When the reaction cyclo[CCHCHCHCH]* → cyclo[CCHCCHCH]* + H* on N-terminated ε-TaN(10-11) is calculated with r2SCAN+rVV10//rev-vdW-DF2 (remark: the same calculation in rev-vdW-DF2 missed its lab check), the activation barrier from the adsorbed reactant is 1.83 eV.
When dissociation of adsorbed CH2NHC into CH2NC* and H* on Si-terminated CoSi2(111) is calculated with r2SCAN+rVV10//rev-vdW-DF2 (remark: the same calculation in rev-vdW-DF2 missed its lab check), the activation barrier from the adsorbed reactant is 1.46 eV.